DFT results

r2SCAN run on SrRu2SiP (I4mm), (100) surface, 8.2 Å film finished: average distance from each atom to its closest neighbor = 2.476 Å, distance between the top and bottom atomic planes of the slab = 6.611 Å, minimum interatomic distance = 2.259 Å
vdW-DF-cx run on RhPO5 (C2/c) finished: density of states within about 0.4 eV of the Fermi energy = 0.540 states/eV per atom, largest atomic spin magnetic moment = 0.001 Bohr magnetons
PBEsol run on MnP-type ZrTe (110) surface, d_slab = 8.3 Å finished: density of states within about 0.2 eV of the Fermi energy = 0.846 states/eV per atom
PET-MAD-S 1.6+D3(BJ) (machine-learned potential) run on ScSeCl (Pmmn), sheet, 3 layers finished: cleavage energy Ecl = 0.26 J m⁻²